N on O's site with added H near the interface of amorphous HfO2 on amorphous In2O3, 0.6 Å into the amorphous In2O3 from interface 1 by HSE (remark: one site in one model; the passivant doesn't stay bonded at the defect; its depth differs with its charge; this method missed its lab check) → isotropic HFCC (14N) of the atom with the largest spin population, charge state +4 29.3 MHz